Calculated properties

r2SCAN meta-GGA gives the (001) NbP2 surface (C2/m) a surface energy γ of 1.73 J/m^2.
r2SCAN meta-GGA predicts that the (121) CuInSiS4 surface (I-4) (remark: may be polar) has a surface energy γ of 0.49 J/m^2.
r2SCAN meta-GGA predicts that the (211) AgPt5S8 surface (F-43m) has a surface energy γ of 0.72 J/m^2.
r²SCAN+rVV10 predicts that the (0001) hexagonal close-packed Zn surface has a surface energy γ of 0.59 J/m^2. In experiments on it, the surface energy is 0.575 J/m² (hcp, single crystal, (0001) face, cleavage).
r²SCAN+U predicts that the (001) LuY7Cr8Te8O48 surface (P-1) has a surface energy γ of 1.51 J/m^2.
r2SCAN meta-GGA gives the (211) ordered Sn0.5Ge0.5O2 surface (I4_1md) a surface energy γ of 1.33 J/m^2.
r2SCAN meta-GGA predicts that the (01-11) Fe8Ga7BTe8O48 surface (P3) (remark: may be polar) has a surface energy γ of 1.08 J/m^2.
r²SCAN+rVV10 gives the (112) ordered AlSb0.5P0.5 surface (P-4m2) a surface energy γ of 0.82 J/m^2.